Task: estimate the PBEsol result for L12 Al₃Hf.
Answer: resistivity at 300 K of a square wire 8 nm wide 18.2 μΩ cm

Task: estimate the PBEsol result for cubic intermetallic MgRh₄Al₃ (Im-3m).
Answer: resistivity at 300 K of a square wire 8 nm wide 27.9 μΩ cm

Task: estimate the PBEsol result for orthorhombic intermetallic LiIn₂ (Cmcm).
Answer: resistivity at 300 K of a square wire 8 nm wide 24.0 μΩ cm

Q: What does PBEsol give for tetragonal intermetallic Li₂CaAu₄ (I4/mmm)?
A: The resistivity at 300 K of a square wire 8 nm wide is 25.9 μΩ cm.

Q: What does PBEsol give for trigonal intermetallic CsBaAuHg₃ (P3m1)?
A: The resistivity at 300 K of a square wire 8 nm wide is 83.4 μΩ cm.

Task: estimate the PBEsol result for ScNi2B2C (I4/mmm).
Answer: resistivity at 300 K of a square wire 8 nm wide 54.1 μΩ cm

Q: What does PBEsol give for tetragonal NOSc₂ (P4/mmm)?
A: The resistivity at 300 K of a square wire 8 nm wide is 20.2 μΩ cm.

Task: estimate the PBEsol result for orthorhombic intermetallic ThPt (Cmcm).
Answer: resistivity at 300 K of a square wire 8 nm wide 26.5 μΩ cm

Task: estimate the PBEsol result for perovskite-type BInSc₃.
Answer: resistivity at 300 K of a square wire 8 nm wide 129.1 μΩ cm

Task: estimate the PBEsol result for orthorhombic TiSi (titanium silicide) (Cmcm).
Answer: resistivity at 300 K of a square wire 8 nm wide 36.7 μΩ cm

Q: What does PBEsol give for D1a Ni₄W?
A: The resistivity at 300 K of a square wire 8 nm wide is 29.5 μΩ cm.

Task: estimate the PBEsol result for tetragonal intermetallic LaIn₂Sn (P4/mmm).
Answer: resistivity at 300 K of a square wire 8 nm wide 26.1 μΩ cm

Task: estimate the PBEsol result for tetragonal CsRh₂P₂ (cesium rhodium phosphide) (I4/mmm).
Answer: resistivity at 300 K of a square wire 8 nm wide 28.2 μΩ cm

Task: estimate the PBEsol result for tetragonal intermetallic Mg₂Pt (I4/mcm).
Answer: resistivity at 300 K of a square wire 8 nm wide 30.1 μΩ cm

Q: What does PBEsol give for cubic ordered Mg₀.₅Zn₀.₅Rh (Fm-3m)?
A: The resistivity at 300 K of a square wire 8 nm wide is 17.0 μΩ cm.

Task: estimate the PBEsol result for rhombohedral RhCuH₂ (rhodium copper hydride) (R-3m).
Answer: resistivity at 300 K of a square wire 8 nm wide 21.4 μΩ cm

Q: What does PBEsol give for cubic intermetallic Nb₃Os (Fm-3m)?
A: The resistivity at 300 K of a square wire 8 nm wide is 20.1 μΩ cm.

Task: estimate the PBEsol result for tetragonal intermetallic LiPd₂Al (I4/mmm).
Answer: resistivity at 300 K of a square wire 8 nm wide 10.2 μΩ cm

Task: estimate the PBEsol result for rhombohedral Ti₃GaB₂ (titanium gallium boride) (R3m).
Answer: resistivity at 300 K of a square wire 8 nm wide 55.1 μΩ cm

Task: estimate the PBEsol result for hexagonal Zr₆NiTe₂ (zirconium nickel telluride) (P-62m).
Answer: resistivity at 300 K of a square wire 8 nm wide 20.9 μΩ cm

Task: estimate the PBEsol result for HfTi2Os3 (P4/mmm).
Answer: resistivity at 300 K of a square wire 8 nm wide 22.5 μΩ cm

Q: What does PBEsol give for cubic intermetallic YbGa (Pm-3m)?
A: The resistivity at 300 K of a square wire 8 nm wide is 28.0 μΩ cm.

Task: estimate the PBEsol result for Na2Au (I4/mcm).
Answer: resistivity at 300 K of a square wire 8 nm wide 7.0 μΩ cm

Task: estimate the PBEsol result for orthorhombic P₂SeY₃ (Immm).
Answer: resistivity at 300 K of a square wire 8 nm wide 28.6 μΩ cm

Task: estimate the PBEsol result for tetragonal intermetallic Mg₂PdPt (P4/mmm).
Answer: resistivity at 300 K of a square wire 8 nm wide 10.7 μΩ cm

Task: estimate the PBEsol result for cubic PaS (protactinium sulfide) (Fm-3m).
Answer: resistivity at 300 K of a square wire 8 nm wide 17.0 μΩ cm

Task: estimate the PBEsol result for Mg4HgIn (Amm2).
Answer: resistivity at 300 K of a square wire 8 nm wide 16.3 μΩ cm

Q: What does PBEsol give for tetragonal SeSiZr (P4/nmm)?
A: The resistivity at 300 K of a square wire 8 nm wide is 69.4 μΩ cm.

Task: estimate the PBEsol result for hexagonal NiPdSi (nickel palladium silicide) (P-62m).
Answer: resistivity at 300 K of a square wire 8 nm wide 35.5 μΩ cm

Task: estimate the PBEsol result for trigonal CFLa₂ (P-3m1).
Answer: resistivity at 300 K of a square wire 8 nm wide 127.5 μΩ cm

Task: estimate the PBEsol result for Li3PdSi (R3m).
Answer: resistivity at 300 K of a square wire 8 nm wide 20.2 μΩ cm

Task: estimate the PBEsol result for orthorhombic HfTiN (hafnium titanium nitride) (Cmmm).
Answer: resistivity at 300 K of a square wire 8 nm wide 20.7 μΩ cm